First-principles data

amorphous phase of In-Ga-Zn-O with 2:2:1 cation stoichiometry, O atom (bonded to 1 In and 2 Ga; 3.43 Å from the defect) at interstitial H (charge -1; as H on metal; nearest metals In at 1.8 Å, In at 1.9 Å, Ga at 2.7 Å, Ga at 3.2 Å and In at 3.4 Å) | r²SCAN (remark: not checked against measurements; a learned potential made the glass; usually not the lowest form at this charge; without the cell's charged background, about 0.2 eV higher per unit of positive charge; with the core hole its sign may differ) | initial-state ΔBE(O 1s) vs. the O mean in the defect-free film -0.22 eV | O 1s BE shift (initial state only, same atom, defective minus pristine) -0.01 eV
chlorine transfer from adsorbed SiCl2N(CH3)2 to the Si-terminated (10-11) surface of hexagonal MoSi2 to form adsorbed SiClN(CH3)2 | harmonic transition-state theory on r2SCAN+rVV10//rev-vdW-DF2 (remark: the same calculation in rev-vdW-DF2 missed its lab check on barriers) | log10 of the forward rate constant in s⁻¹ at 200 °C 8.8 | log10 of the forward rate constant in s⁻¹ at 300 °C 9.5 | log10 of the forward rate constant in s⁻¹ at 400 °C 10.0 | log10 of the reverse rate coefficient in s⁻¹ per surface site at 300 °C, for unit coverages of the reacting species 3.3